First-principles data

When ordered In0.5Al0.375Ga0.125S0.25Se0.75 (P3m1, no. 156) is calculated with PBE+D3(BJ), the density ρ is 4.605 g/cm^3, the mean distance to the closest neighbouring atom is 2.528 Å, the a is 3.826 Å, the unit-cell parameter c is 32.64 Å, the mean Ga–neighbor distance (4 nearest neighbors) is 2.523 Å and the mean Al–neighbor distance (4 nearest neighbors) is 2.477 Å.
We ran GGA-PBE on ordered Zn0.25Cd0.75S (P-43m, no. 215) and found that its density ρ is 4.500 g/cm^3, its mean distance to the closest neighbouring atom is 2.449 Å, its a is 5.808 Å, its mean Zn–neighbor distance (4 nearest neighbors) is 2.382 Å and its mean Cd–neighbor distance (4 nearest neighbors) is 2.562 Å.